Compound, Symmetry, Method, K0 [GPa]
BiScO3 (bismuth scandate), R3c, r2SCAN meta-GGA, 84